Calculated properties

| crystal | symmetry | method | ΔEf [eV atom⁻¹] |
|---|---|---|---|
| Rb6Bi2O | R-3 | r²SCAN | -0.64 |
| K2CdSnTeSeS2 | Cc | r2SCANh | -0.95 |
| ScInS2 | P63/mmc | HSE06 | -1.46 |
| Zn3Ta3N | Fd-3m | r²SCAN | -0.55 |